Simulation summary

Crystal, Space group, Functional, Result
Zr6InSb2, P-62m, DFT (r2SCAN), interband part of Im ε(ω) at a photon energy of 0.5 eV 40; interband part of Im ε(ω) at a photon energy of 0.75 eV 31; interband part of Im ε(ω) at a photon energy of 1 eV 30; interband part of Im ε(ω) at a photon energy of 1.25 eV 36; interband part of Im ε(ω) at a photon energy of 1.5 eV 34; interband part of Im ε(ω) at a photon energy of 2 eV 19
Ca6Mg2Rh, Fm-3m, DFT (r2SCAN), interband part of Im ε(ω) at a photon energy of 3 eV 3.3; interband part of Im ε(ω) at a photon energy of 5 eV 2.7
Y6Bi3SbSe2, C2/m, r2SCAN+rVV10, interband part of Im ε(ω) at a photon energy of 3 eV 11; interband part of Im ε(ω) at a photon energy of 5 eV 9.4
Mn2CuAl, "P4mm, No. 99", DFT (r2SCAN), interband part of Im ε(ω) at a photon energy of 3 eV 13; interband part of Im ε(ω) at a photon energy of 5 eV 11
In2GaF8, "C2/m, No. 12", DFT (r2SCAN), interband part of Im ε(ω) at a photon energy of 3 eV 0.27; interband part of Im ε(ω) at a photon energy of 5 eV 0.15
Zr3Al4C6, R-3m, DFT (r2SCAN), interband part of Im ε(ω) at a photon energy of 0.5 eV 12; interband part of Im ε(ω) at a photon energy of 0.75 eV 7.9; interband part of Im ε(ω) at a photon energy of 1 eV 12; interband part of Im ε(ω) at a photon energy of 1.25 eV 15; interband part of Im ε(ω) at a photon energy of 1.5 eV 16; interband part of Im ε(ω) at a photon energy of 2 eV 6.3
HfTiAs2, "P-6m2, No. 187", DFT (r2SCAN), interband part of Im ε(ω) at a photon energy of 3 eV 13; interband part of Im ε(ω) at a photon energy of 5 eV 9.0
La2NiZn7, "P-4m2, No. 115", DFT (r2SCAN), interband part of Im ε(ω) at a photon energy of 0.5 eV 94; interband part of Im ε(ω) at a photon energy of 0.75 eV 56; interband part of Im ε(ω) at a photon energy of 1 eV 38; interband part of Im ε(ω) at a photon energy of 1.25 eV 28; interband part of Im ε(ω) at a photon energy of 1.5 eV 19; interband part of Im ε(ω) at a photon energy of 2 eV 14